Simulation summary

According to GGA-PBE, double perovskite MnCoY$_2$O$_6$ has a formation energy of -2.5 eV per atom.
At the r2SCAN meta-GGA level, NbKBr$_6$ in #216 shows a formation energy of -1.3 eV per atom.
According to r2SCAN meta-GGA, HgLi$_4$S$_3$ in #123 has a formation energy of -1.2 eV per atom.
At the r2SCAN meta-GGA level, TaNaCs$_2$S$_4$ in #11 shows a formation energy of -1.5 eV per atom.
According to GGA-PBE, EuMg in Pm-3m has a formation energy of -0.1 eV per atom.
At the GGA-PBE level, Os4RhIr4 in I4/mmm shows a formation energy of 0.0 eV per atom.
According to r2SCAN meta-GGA, Na2Mo6O17 in Immm has a formation energy of -2.1 eV per atom.
At the GGA-PBE level, Rh3Al4 in P4/mmm shows a formation energy of -0.9 eV per atom.
At the r2SCAN+U level, Mn$_2$GeO$_4$ in #74 shows a formation energy of -2.0 eV per atom.
At the HSE06+D3 level, nadorite (PbSbO$_2$Cl) shows a formation energy of -1.4 eV per atom.
At the GGA-PBE level, Sn$_2$Nb$_3$Ta$_3$ in #155 shows a formation energy of -0.1 eV per atom.
According to r2SCAN meta-GGA, V$_2$ScH$_7$ in #63 has a formation energy of -0.4 eV per atom.
At the r2SCAN+rVV10 level, PbTl$_2$F$_6$ in #164 shows a formation energy of -2.1 eV per atom.
According to r2SCAN meta-GGA, Sc$_7$Cl$_{10}$ in #12 has a formation energy of -2.0 eV per atom.
At the GGA-PBE level, AuRb$_2$P in #63 shows a formation energy of -0.5 eV per atom.
At the r2SCAN meta-GGA level, Cr$_3$CsSb$_5$ in #38 shows a formation energy of -0.1 eV per atom.
At the r2SCAN meta-GGA level, Pb$_3$Cs$_4$P$_4$S$_{15}$ in #1 shows a formation energy of -0.8 eV per atom.
At the r2SCAN meta-GGA level, Cs$_2$SF$_6$ in #160 (nonmagnetic calculation) shows a formation energy of -2.2 eV per atom.
At the r2SCAN meta-GGA level, Al$_2$PdRu in #225 shows a formation energy of -0.8 eV per atom.
At the r2SCAN meta-GGA level, SmH$_2$ in #225 shows a formation energy of -0.8 eV per atom. Measurements on it find a formation enthalpy of -187.4 kJ/mol, or -0.6474 eV/atom (single crystal, 298 K).
At the r2SCAN+rVV10 level, Au$_2$Tl$_2$P$_2$Se$_6$ in #12 shows a formation energy of -0.2 eV per atom.
According to r2SCAN meta-GGA, NaInS2 in I-42d has a formation energy of -1.1 eV per atom.
According to r2SCAN meta-GGA, Ta$_2$CaCs$_2$O$_7$ in #44 has a formation energy of -2.9 eV per atom.
According to r2SCAN+D4, rhombohedral AsI$_3$ in #148 has a formation energy of -0.2 eV per atom. Measurements on it find a formation enthalpy of -13.7 kcal/mol (298 K).
According to GGA-PBEsol, LaAlGe in I41md has a formation energy of -0.7 eV per atom.
At the r2SCAN meta-GGA level, CuPbF$_6$ in #2 shows a formation energy of -2.0 eV per atom.
At the r2SCAN+U level, MnCdSi$_2$O$_6$ in #5 shows a formation energy of -2.6 eV per atom.
According to r2SCAN+rVV10, VLiF$_3$ in #70 has a formation energy of -3.0 eV per atom.
At the GGA-PBE level, TiLi$_2$Cs$_2$Te$_4$ in #72 shows a formation energy of -1.0 eV per atom.
At the r2SCAN meta-GGA level, AgLi$_2$NaSe$_2$ in #72 shows a formation energy of -1.1 eV per atom.
At the r2SCAN meta-GGA level, K3Al2F9 in P4/mmm shows a formation energy of -3.5 eV per atom.
According to GGA-PBE, CsLiCl2 in C2/c has a formation energy of -1.9 eV per atom.